{"compound": "VWS3Se", "space_group": "No. 156", "method": "rVV10", "atomic volume [Å3/atom]": 19.0}
{"compound": "ZrIrCoAl", "space_group": "F-43m", "system": "+1.2% biaxial strain in the (001) plane", "method": "HSE06 hybrid DFT", "magnetic moment per atom [μB per atom]": 0.25}
{"compound": "Na3Ba2CaP2Sb", "space_group": "No. 38", "method": "r2SCAN meta-GGA", "formation energy per atom [eV atom⁻¹]": -0.97}
{"compound": "MgZr3N", "space_group": "No. 221", "method": "mBEEF", "computed electronic band gap [eV]": 0.00}
{"compound": "Pt2AuCu", "space_group": "P4/mmm", "method": "r2SCAN meta-GGA", "formation energy per atom [eV atom⁻¹]": -0.04}
{"compound": "NaAgYInI6", "space_group": "No. 146", "method": "MN15", "computed electronic band gap [eV]": 4.71}
{"compound": "InCdGaF6", "space_group": "No. 149", "system": "+1.2% biaxial strain in the (0001) plane", "method": "evGW0@r2SCAN", "computed minimum direct energy gap [eV]": 5.988}
{"compound": "MgZn3SeTe3", "space_group": "No. 160", "method": "DFT (PBEsol)", "atomic volume [Å3/atom]": 27.6}
{"compound": "InAl2PAs2", "space_group": "P3m1", "system": "+1% uniaxial strain along [0001]", "method": "PET-MAD-S 1.6 (machine-learned potential)", "average lattice thermal conductivity at 300 K [W/mK]": 22.30, "lattice thermal conductivity perpendicular to the c axis at 300 K [W/mK]": 26.36, "phonon thermal conductivity along the c-axis at 300 K [W/mK]": 14.18, "mean phonon thermal conductivity κph at 300 K, excluding phonon-isotope scattering [W/mK]": 22.32}
{"compound": "RbMnSe2", "space_group": "No. 119", "method": "PET-OMat-S (machine-learned potential)", "lowest optical phonon frequency at Γ (imaginary shown as negative) [1/cm]": 67.43}
{"compound": "Ni5AuSn6", "space_group": "No. 148", "system": "at 4 GPa", "method": "DFT-LDA", "DOS within ~0.4 eV of EF [states/eV per atom]": 0.451}
{"compound": "VMo5Ge2", "space_group": "P-4m2", "method": "r2SCAN meta-GGA", "ρ_calc [g/cm3]": 9.536, "mean nearest-neighbour (NN) spacing [Å]": 2.511, "a-axis length [Å]": 4.926, "c-axis length [Å]": 4.851, "avg. NN distance at the V site (14 neighbors) [Å]": 2.848}
{"compound": "HgInAt4", "space_group": "No. 82", "method": "AM05", "computed electronic band gap [eV]": 0.00}
{"compound": "Ba2MgF6", "space_group": "No. 139", "system": "+1.5% biaxial strain in the (001) plane", "method": "DFT (PBEsol)", "E_strain [meV/atom]": 2.283, "average in-plane stress (tensile positive) [GPa]": 1.615}
{"compound": "Zr3GeO8", "space_group": "No. 215", "method": "DFT-LDA", "remark": "doubtful", "hole effective mass (harmonic mean over directions) [m₀]": 2.679}
{"compound": "Sc4NS3", "space_group": "No. 65", "method": "PET-MAD-S 1.6 (machine-learned potential)", "remark": "without LO-TO splitting", "top zone-centre optical mode [1/cm]": 400}
{"compound": "In3GaN4", "space_group": "No. 215", "method": "PET-MAD-S 1.6+D3(BJ) (machine-learned potential)", "formation energy per atom [eV atom⁻¹]": -0.27}
{"compound": "W2Nb2SSe7", "space_group": "No. 156", "method": "LAK", "remark": "doubtful: it includes the strain energy of another functional's geometry", "formation energy per atom [eV atom⁻¹]": -0.72}
{"compound": "ZrSeS", "space_group": "No. 8", "method": "HSE06+D3(BJ)", "atomic volume [Å3/atom]": 23.0}
{"compound": "Sc4CuRuAg4", "space_group": "No. 65", "method": "DFT (PBEsol)", "formation energy per atom [eV atom⁻¹]": -0.35}
{"compound": "RbNa2F3", "space_group": "No. 71", "method": "DFT (PBEsol)", "mean electronic dielectric constant ε∞": 1.995, "zero-frequency electronic refractive index (directional average)": 1.413}
{"compound": "Nb2Cr3Mo", "space_group": "R-3m", "system": "+0.5% biaxial strain in the (0001) plane", "method": "r2SCAN+SOC", "atomic volume [Å3/atom]": 14.7}
{"compound": "stannite-type Cu2HgSnTe4", "method": "HSE06 hybrid DFT", "computed minimum direct energy gap [eV]": 0.369}
{"compound": "Ba2Ca8ZnCd", "space_group": "No. 139", "method": "DFT (PBEsol)", "incompressibility [GPa]": 19}
{"compound": "MgHgSe2", "space_group": "I-42d", "method": "DFT (PBEsol)", "remark": "without LO-TO splitting", "top zone-centre optical mode [1/cm]": 284}
{"compound": "CrAlF6", "space_group": "No. 148", "method": "r2SCAN meta-GGA", "remark": "without LO-TO splitting", "top zone-centre optical mode [1/cm]": 676}
{"compound": "LiCd2GaO4", "space_group": "No. 121", "method": "r2SCAN meta-GGA", "remark": "without LO-TO splitting", "top zone-centre optical mode [1/cm]": 634}
{"compound": "PdMnO2", "space_group": "No. 166", "method": "DFT (PBEsol)", "remark": "doubtful", "atomic volume [Å3/atom]": 10.4}
{"compound": "IrCuAl2", "space_group": "P-6m2", "method": "HSE06 hybrid DFT", "computed electronic band gap [eV]": 0.00}
{"compound": "TiRu2PtAl2", "space_group": "No. 65", "method": "PET-OMAD-S (machine-learned potential)", "Voigt–Reuss–Hill shear modulus [GPa]": 107.9, "aggregate Young's modulus Y (VRH) [GPa]": 275.1, "Poisson's ratio νH in the Hill approximation": 0.275, "speed of sound (longitudinal, polycrystalline) [km s⁻¹]": 5.881, "polycrystalline transverse sound velocity [km s⁻¹]": 3.277, "θD from elastic constants [K]": 453.5}
{"compound": "AlBN2", "space_group": "No. 31", "system": "at 12 GPa", "method": "DFT (PBEsol)", "atomic volume [Å3/atom]": 7.7}
{"compound": "MgCd2Hg2Se5", "space_group": "No. 119", "system": "-2.4% uniaxial strain along [110]", "method": "DFT (PBEsol)", "remark": "without LO-TO splitting", "top zone-centre optical mode [1/cm]": 293}